At the RPBE on rescaled PBEsol geometries level, atomic Se_ads on the (111) face of Cu [Fm-3m] (stepped (332) slab, no reconstruction, step type: B (close-packed, triangular microfacet), terrace width: 11.7 Å, coverage: 1 Se per 7.6 Å of step, site: step, Se–Cu bonds: 2 edge + 1 foot + 2 terrace) (remark: not checked against measurements) shows an energy relative to the most stable terrace site of -0.22 eV.